According to GGA-PBEsol, AgSbSe (Pnma) has an energy of formation of 0.0 eV per atom.
At the HSE12s level, the (100) surface of CaZn3Ge2 (C2/m) (21.5 Å film) shows a density of states within about 0.2 eV of the Fermi level of 0.217 states/eV per atom.
At the r²SCAN level, the point defect Au_Ni (site 2 of 2) in Ni2AgCuIn8 (P422) (1 out of 4) shows a density of states within about 0.4 eV of the Fermi level of 0.411 states/eV per atom.
At the PBEsol+D3 level, the point defect Ge_S (site 3 of 6) in HP2-SiS2 (1 out of 24) shows a calculated widest gap near the Fermi level of 1.803 eV and a calculated gap between filled and empty levels of 1.803 eV.
At the GGA-PBEsol level, FeCo2Ni5 (Cmmm) shows a density of states within about 0.4 eV of the Fermi level of 1.189 states/eV per atom, a spin polarisation near the Fermi level of -62.79 %, a shear modulus (Hill average) of 111.3 GPa, a Young's modulus (Hill average) of 287.6 GPa, a highest zone-centre vibration of the computed cell of 287.7 cm⁻¹ and a largest spin moment on one atom of 2.631 μB.
According to HSE06, the (001) face of Hf2Sb (I4/mmm) (film 9.4 angstroms in thickness) (remark: doubtful: it includes the strain energy of another functional's geometry) has a surface energy of 2.5 J/m².
At the rVV10 level, NbW2MoS8 (Pm) shows a volume of 19 Å³ per atom.
At the HSE06+D3(BJ) level, the point defect Bi_Se (next to 3 Zr) in Zr2TiSe3Te3 (Cm) (1 out of 9) shows a substitution energy of 2.5 eV.